an estimate of Ce³⁺'s light (r2SCAN+U ΔSCF and a learned potential's force constants) gives Sr3GeO5 (P4/ncc, no. 130) an estimated ΔE_Stokes(Ce³⁺) of 0.39 eV and an estimated FWHM of each of the two Ce³⁺ emission bands at 300 K of 251 meV.
r2SCAN predicts that the (110) Al2SrBaGe2N6 surface (Pmc21, no. 26) (against: GaN) (remark: about 0.9 eV more on a face of like energy) has a semilocal IP of 2.66 eV and a depth of the conduction band minimum below the vacuum level in semilocal DFT of 0.08 eV.
HSE06 (on a learned potential's structures, which DFT didn't relax again where its forces were small, with any size correction from that potential's own relaxations, and in HSE06's lattice) predicts that TiZr3Ba4O12 (I4mm, no. 107) has a lowest barrier to long-range interstitial H migration with the HSE06 hybrid functional of 0.86 eV.
r2SCAN predicts that CuNi2Si (I4/mmm, no. 139) has an energy above the convex hull of competing phases of 60 meV atom⁻¹ and a density of states at the Fermi level of 0.54 per eV per atom.
r2SCAN predicts that Sr3Li4Si2N6 (Cm, no. 8) has an energy above the convex hull of competing phases of 56 meV atom⁻¹.
r2SCAN predicts that an interstitial H atom in tetragonal pentamolybdenum trisilicide has a binding energy of a single interstitial H atom of -0.75 eV, a lattice volume expansion due to a single hydrogen interstitial of 3.0 Å³ and a Δμ_tot of the cell upon incorporation of a single H atom of 0.00 μ_B.
HSE06 gives PtCd23Se24 (C2/m, no. 12) a theoretical band gap Eg of 1.04 eV.
HSE06 gives AlMgCuS3 (C2221, no. 20) a mean atomic volume of 20.0 A^3/atom.